Computed values

RPBE gives self-diffusion along the Σ9 (221) symmetric [11̄0] tilt boundary of an fcc Cu bicrystal (remark: the same calculation in r2SCAN missed its lab check) a formation energy of the Cu vacancy of 0.56 eV and a formation energy of the Cu self-interstitial of 0.85 eV.
r²SCAN+rVV10 gives Cu self-diffusion along the coincidence interface of Cu(111) with two sheets of 2H-MoS2 (coincidence-site match of 19:12 surface cells, θ = 6.6°, MoS₂ strain -0.2%, -0.2%) (remark: the same calculation in r2SCAN missed its lab check; an idealized interface) a formation energy of the Cu vacancy of 0.38 eV and a formation energy of the Cu self-interstitial of 1.54 eV.